According to LDA, a v(O)⁰ center (next to 1 W) in h-tungsten(VI) oxide (P6_3/mcm, No. 193) (24-atom host supercell, O-rich regime) (remark: doubtful: it includes the strain energy of another functional's geometry) has a formation energy of 4.74 eV. According to HSE06, a (110)-oriented surface of thortveitite-type scandium pyrogermanate (15.4-Å-thick slab) has a surface energy of 0.89 J/m2.